Computed values

Q: What does ωB97M-V/SMD//B3LYP-D4 give for the aqueous cleavage of the B-N bond of B(NH2)(OH)-NHB(NH2)2 (a cluster model of boron nitride) by HF2⁻ (3 further explicit waters, etchant at 1 mol/L, associative path) (remark: this method missed its lab check)?
A: The Gibbs energy of activation at 25 °C taken as the largest increase from the reactants or any preceding minimum is 52.9 kJ/mol, the log10(k$_{Eyring}$/s⁻¹) per bond at 25 °C with 1 mol/L etchant is 3.5 and the Eyring log(k$_{2}$/M⁻¹ s⁻¹) per bond at 25 °C and infinite dilution is 3.5.

Q: What does r2SCAN-D4/SMD//B3LYP-D4 give for SiGe oxide etching by HF$_{2}$⁻(aq) (cluster Ge(OH)$_{2}$F-OSiH$_{3}$, Ge-O bond broken) (associative attack at 1 molar etchant, with 3 more water molecules included explicitly) (remark: this method missed its lab check)?
A: The Gibbs energy of activation at 25 °C taken as the largest increase from the reactants or any preceding minimum is 31.3 kJ/mol and the log10(k$_{Eyring}$/s⁻¹) per bond at 25 °C with 1 mol/L etchant is 7.3.

Q: What does ωB97M-V/SMD//B3LYP-D4 give for silicon–oxygen bond rupture by the combined action of HF and HCl in water for the Si(OSiH$_{3}$)$_{2}$(CH$_{3}$)–OSiH$_{3}$ cluster representing a low-k organosilicate (3 additional explicit water molecules, 1 M preassociated etchant, associative pathway) (remark: this method missed its lab check)?
A: The Gibbs energy of activation at 25 °C taken as the largest increase from the reactants or any preceding minimum is 75.4 kJ/mol and the per-bond log10 TST rate (rate in s⁻¹) for 1 M preassociated etchant at T = 25 °C is -0.4.

Task: estimate the r2SCAN-D4/SMD//B3LYP-D4 result for the aqueous cleavage of the Si-O bond of SiF3-OAs(OH)2 (a cluster model of arsenic-doped oxide) by OH⁻ (3 further explicit waters, etchant at 1 mol/L, an alternative to the lowest path found, associative path) (remark: this method missed its lab check).
Answer: Gibbs energy of activation at 25 °C taken as the largest increase from the reactants or any preceding minimum 53.4 kJ/mol

Task: estimate the ωB97M-V/C-PCM//B3LYP-D4 result for the scission of the In-N bond in [In(OH)$_{3}$-NH$_{2}$]⁻ (a model cluster for InN in alkaline media) by HF$_{2}$⁻ in aqueous solution (1 M etchant, 3 more waters treated explicitly, bond from the metal to the incoming group forms first) (remark: this method missed its lab check; continuum solvation is poor at so high a charge; the metal has fewer neighbors than in many solids, so may react far more easily than its film; the metal may hold too few waters; ωB97M-V's barriers on metals are below measured ones).
Answer: Gibbs energy of activation at 25 °C taken as the largest increase from the reactants or any preceding minimum 26.4 kJ/mol and log10(k$_{Eyring}$/s⁻¹) per bond at 25 °C with 1 mol/L etchant 8.2

Q: What does ωB97M-V/SMD//B3LYP-D4 give for the aqueous oxidation of the Si-Si bond of SiH2-SiH2 in the ring SiH2(SiH2)5 (a cluster model of amorphous silicon) by HO2⁻ (3 further explicit waters, etchant at 1 mol/L, an alternative to the lowest path found, multistep oxidation) (remark: this method missed its lab check)?
A: The Gibbs energy of activation at 25 °C taken as the largest increase from the reactants or any preceding minimum is 56.6 kJ/mol.

Q: What does LC-ωPBE-D3(BJ)/SMD//B3LYP-D4 give for F⁻ attack on a Ge(OH)$_{2}$F-OGe(OH)$_{3}$ cluster representing GeO$_{2}$ with Ge–O bond rupture in aqueous medium (associative attack at 1 molar etchant, with 3 more water molecules included explicitly) (remark: this method missed its lab check)?
A: The Gibbs energy of activation at 25 °C taken as the largest increase from the reactants or any preceding minimum is 50.8 kJ/mol and the log10(k$_{Eyring}$/s⁻¹) per bond at 25 °C with 1 mol/L etchant is 3.9.

Q: What does LC-ωPBE-D3(BJ)/SMD//B3LYP-D4 give for the aqueous oxidation of the Ge-Si bond of GeH(SiH3)2-SiH3 (a cluster model of SiGe) by H2O2 (3 further explicit waters, etchant at 1 mol/L, one-step oxidation) (remark: this method missed its lab check; ωB97M-V's barriers for Ge and SiGe are far above those from measured etch rates)?
A: The Gibbs energy of activation at 25 °C taken as the largest increase from the reactants or any preceding minimum is 148.4 kJ/mol and the log10(k$_{Eyring}$/s⁻¹) per bond at 25 °C with 1 mol/L etchant is -13.2.

Task: estimate the r2SCAN-D4/SMD//B3LYP-D4 result for OH⁻ attack on a Ga(OH)$_{2}$(H$_{2}$O)-NHGa(OH)$_{2}$(H$_{2}$O) cluster representing GaN with Ga–N bond rupture in aqueous medium (hydrolytic pathway, 1 M etchant, 3 added explicit waters) (remark: this method missed its lab check; the metal has fewer neighbors than in many solids, so may react far more easily than its film; the metal may hold too few waters; ωB97M-V's barriers on metals are below measured ones; forms with a further bridge, which can be much lower, were left out).
Answer: Gibbs energy of activation at 25 °C taken as the largest increase from the reactants or any preceding minimum 60.4 kJ/mol and log10(k$_{Eyring}$/s⁻¹) per bond at 25 °C with 1 mol/L etchant 2.2

Task: estimate the ωB97M-V/SMD//B3LYP-D4 result for the aqueous cleavage of the Y-O bond of YF2(H2O)-OY(OH)2(H2O) (a cluster model of Y2O3) by HCl (3 further explicit waters, etchant at 1 mol/L, its parts already together, a path on which the metal first binds the new group) (remark: this method missed its lab check; rough, as its top isn't a saddle; the metal has fewer neighbors than in many solids, so may react far more easily than its film; the metal may hold too few waters; ωB97M-V's barriers on metals are below measured ones; forms with a further bridge, which can be much lower, were left out).
Answer: Gibbs energy of activation at 25 °C taken as the largest increase from the reactants or any preceding minimum 46.9 kJ/mol and per-bond log10 TST rate (rate in s⁻¹) for 1 M preassociated etchant at T = 25 °C 4.6

Task: estimate the PBE0-D3(BJ)/SMD//B3LYP-D4 result for Sn silicate Sn-O scission by HF with H$_{3}$O⁺ (aqueous, cluster model Sn(OH)$_{3}$-OSi(OH)$_{3}$) (route starting with metal binding of the new group, in 1 M pre-associated etchant with 3 extra explicit solvent waters) (remark: this method missed its lab check; the metal has fewer neighbors than in many solids, so may react far more easily than its film; the metal may hold too few waters; ωB97M-V's barriers on metals are below measured ones; forms with a further bridge, which can be much lower, were left out).
Answer: Gibbs energy of activation at 25 °C taken as the largest increase from the reactants or any preceding minimum 60.8 kJ/mol and per-bond log10 TST rate (rate in s⁻¹) for 1 M preassociated etchant at T = 25 °C 2.1

Task: estimate the ωB97M-V/SMD//B3LYP-D4 result for Ge-Si bond breaking by H2O in the water-solvated Ge(SiH$_{3}$)$_{2}$(OH)-SiH$_{3}$ cluster model of SiGe (neat H₂O, 3 added explicit H₂O, direct route other than the lowest-lying one located, no intermediate adduct) (remark: this method missed its lab check; ωB97M-V's barriers for Ge and SiGe are far above those from measured etch rates).
Answer: Gibbs energy of activation at 25 °C taken as the largest increase from the reactants or any preceding minimum 166.1 kJ/mol

Task: estimate the ωB97M-V/SMD//B3LYP-D4 result for the aqueous cleavage of the Si-O bond of Si(OH)3-OSO2OH (a cluster model of SiO2 in sulfuric acid) by water (helped by H3PO4) (associative attack at 1 molar etchant, with 3 more water molecules included explicitly) (remark: this method missed its lab check).
Answer: Gibbs energy of activation at 25 °C taken as the largest increase from the reactants or any preceding minimum 39.1 kJ/mol and log10(k$_{Eyring}$/s⁻¹) per bond at 25 °C with 1 mol/L etchant 5.9

Q: What does ωB97M-V/SMD//B3LYP-D4 give for the aqueous cleavage of the Sn-O bond of Sn(OH)3-OGa(OH)2(H2O) (a cluster model of an oxide of In, Ga, Zn or Sn, such as IGZO or ITO) by OH⁻ (hydrolytic pathway, 1 M etchant, 3 added explicit waters) (remark: this method missed its lab check; the metal has fewer neighbors than in many solids, so may react far more easily than its film; the metal may hold too few waters; ωB97M-V's barriers on metals are below measured ones; forms with a further bridge, which can be much lower, were left out)?
A: The Gibbs energy of activation at 25 °C taken as the largest increase from the reactants or any preceding minimum is 46.0 kJ/mol and the log10(k$_{Eyring}$/s⁻¹) per bond at 25 °C with 1 mol/L etchant is 4.7.

Task: estimate the ωB97M-V/C-PCM//B3LYP-D4 result for the aqueous oxidation of the Ge-Si bond of GeH2(SiH3)-SiH3 (a cluster model of SiGe) by H2O2 with NH3 (3 further explicit waters, etchant at 1 mol/L, its parts already together, multistep oxidation) (remark: this method missed its lab check; the vibrations don't confirm a saddle; ωB97M-V's barriers for Ge and SiGe are far above those from measured etch rates).
Answer: Gibbs energy of activation at 25 °C taken as the largest increase from the reactants or any preceding minimum 85.1 kJ/mol and per-bond log10 TST rate (rate in s⁻¹) for 1 M preassociated etchant at T = 25 °C -2.1

Task: estimate the LC-ωPBE-D3(BJ)/SMD//B3LYP-D4 result for the aqueous cleavage of the Si-O bond of SiH(OSiH3)2-OSiH3 (a cluster model of hydrogen silsesquioxane) by water (3 further explicit waters, in pure water, associative path) (remark: this method missed its lab check).
Answer: Gibbs energy of activation at 25 °C taken as the largest increase from the reactants or any preceding minimum 85.5 kJ/mol and log10(k$_{Eyring}$/s⁻¹) per bond at 25 °C in pure water -2.2